Simulation summary

scandium indium aluminum nitride (Sc3In3Al2N8) (space group P2/m, No. 10), uniaxially strained by -3% along [010] by r2SCAN meta-GGA → elastic strain energy 11.46 meV atom⁻¹, longitudinal stress in uniaxial tension (+) or compression (−) -11.31 GPa
barium hexafluoroiridate(IV) (space group R-3m, No. 166), +1.5% isotropic strain within the (11-20) plane by SevenNet-l3i5 (machine-learned potential) → elastic strain energy 1.656 meV atom⁻¹, average in-plane normal stress (+ tensile, − compressive) 1.065 GPa
2H-aluminum nitride, +4.5% shear deformation between [1-100] and [11-20] by MEAM (force field) → elastic strain energy 3.603 meV atom⁻¹, shearing stress 2.333 GPa
Pt3Al (space group Pm-3m), -3.6% biaxial strain in the (001) plane by PET-OMAD-S (machine-learned potential) → elastic strain energy 41.86 meV atom⁻¹, average in-plane normal stress (+ tensile, − compressive) -14.31 GPa
silver scandium indium sulfide (Ag2ScInS4) (space group I-4, No. 82), +3.6% shear deformation between [001] and [100] by PET-MAD-S 1.6 (machine-learned potential) → elastic strain energy 1.521 meV atom⁻¹, shearing stress 0.525 GPa
Ag2HgGeS3Te (space group Cm), +3% biaxial strain in the (001) plane by DFT-LDA → elastic strain energy 5.584 meV atom⁻¹, average in-plane normal stress (+ tensile, − compressive) 1.278 GPa
gallium aluminum nitride (GaAl2N3) (space group P6_3mc, No. 186), +0.5% isotropic strain within the (0001) plane by PET-OMat-S (machine-learned potential) → elastic strain energy 0.743 meV atom⁻¹, average in-plane normal stress (+ tensile, − compressive) 2.143 GPa
Al4AsSb3 (space group P3m1, No. 156), +3% [0001] uniaxial strain, lateral dimensions fixed by PET-OMat-S (machine-learned potential) → elastic strain energy 8.690 meV atom⁻¹, longitudinal stress in uniaxial tension (+) or compression (−) 3.122 GPa
indium gallium phosphide (InGa2P3) (space group P3m1, No. 156), -0.8% isotropic strain within the (0001) plane by PET-MAD-S 1.6+D3(BJ) (machine-learned potential) → elastic strain energy 1.450 meV atom⁻¹, average in-plane normal stress (+ tensile, − compressive) -1.356 GPa
Y4Se3SCl4 (space group Fmm2, No. 42), +1.5% shear deformation between [100] and [001] by r²SCAN+D3(BJ)-ATM → elastic strain energy 0.138 meV atom⁻¹, shearing stress 0.104 GPa
SnSi2Ge3 (space group P3m1, No. 156), -1.5% isotropic strain within the (0001) plane by MS0 → elastic strain energy 7.062 meV atom⁻¹, average in-plane normal stress (+ tensile, − compressive) -2.918 GPa
intermetallic ScZrRuPt (space group F-43m, No. 216), -1% isotropic strain within the (001) plane by PET-OMat-S (machine-learned potential) → elastic strain energy -0.006 meV atom⁻¹, average in-plane normal stress (+ tensile, − compressive) -0.014 GPa